WSe₂, W knock-on, 2H, 6-fold Se-coordinated PKA, 150 atoms, T = 0 K, r2SCAN+rVV10 lattice constants, PKA direction [-1 0.52 0.48 0.11] at 36° to a bond, impact parameter 0.9 Å on the W atom 3.2 Å ahead by r²SCAN molecular dynamics (remark: not checked against measurements; from the kinematics of one head-on collision with a free atom) => lowest Xe ion impact energy that can deliver the threshold recoil for any residual damage 50.5 eV, knock-on threshold Eth (incident electron energy, any stable defect) 1600 keV
Si₂N₂O, N knock-on, sinoite structure, axes c < b < a, PKA bonded to 3 Si, 200-atom supercell, 0 K, recoil about 3° off [010] and 26° from the nearest bond direction, impact parameter 0.6 Å to the N atom 2.8 Å ahead by r²SCAN molecular dynamics (remark: this method missed its lab check in oxides; from the kinematics of one head-on collision with a free atom) => lowest Xe ion impact energy that can deliver the threshold recoil for any residual damage 74.6 eV, knock-on threshold Eth (incident electron energy, any stable defect) 145 keV
BN (space group F4̄3m), B knock-on, 184-atom simulation box at 0 K, 4 bonded N neighbours, impulse along [1 1 0.17] at 28° to the direction towards one of them, B atom 2.5 Å forward along the recoil axis and 0.3 Å off it by r²SCAN molecular dynamics (remark: not checked against measurements; from the kinematics of one head-on collision with a free atom) => lowest Xe ion impact energy that can deliver the threshold recoil for any residual damage 175 eV, knock-on threshold Eth (incident electron energy, any stable defect) 202 keV